{"formula": "0.25 ML O(hcp)/Ru(0001)-(2×2)", "case": "surface Ru atom (bonded to 9 Ru, and to N of the adsorbate; 1.1 Å below the adsorbate-free surface's top heavy atom; one of 2 alike) beside intact adsorbed Mo(NtBu)2(NMe2)2, coverage 0.57 per nm²", "xc": "PBEsol ΔSCF on r²SCAN+rVV10 geometries", "remark": "its lab check passed, but had no case like this", "Ru 3d5/2 core-level binding energy relative to EF (calibrated against one experimental peak) [eV]": 279.73, "ΔBE(Ru 3d5/2) vs. the substrate peak [eV]": -0.26}
{"formula": "Si(111), with one Cl on each top Si atom", "case": "Ru atom (in O2Ru; bonded to 2 O, and to Cl of the surface) of reacted RuO4 (split into ClO2Ru (with Cl from the slab, on Si) and 2 × O (on Si)), coverage 0.87 per nm²", "xc": "HSE06 ΔSCF on r²SCAN+rVV10 geometries", "remark": "its lab check passed, but had no case like this; its calibration, in a metal, may not carry over; other products may be lower; less sure, as electrons probably drifted into a level that the hole pulls down; functionals disagree widely; less sure for a transition metal in a compound", "Ru 3d5/2 core-level binding energy (CLBE, from the surface's pre-adsorption vacuum level, aligned to one measured peak) [eV]": 288.43}
{"formula": "amorphous HfO2 surface with F at an areal density of 6.7 atoms/nm²", "case": "Ru atom (bonded to 10 C) of intact adsorbed Ru(EtCp)2, coverage 0.84 per nm²", "xc": "PBEsol ΔSCF on r²SCAN+rVV10 geometries", "remark": "its lab check passed, but had no case like this; one small patch, and a learned potential made the glass; the surface is metastable, as it has a lower form; its calibration, in a metal, may not carry over; less sure for a transition metal in a compound", "Ru 3d5/2 core-level binding energy (CLBE, from the surface's pre-adsorption vacuum level, aligned to one measured peak) [eV]": 285.56}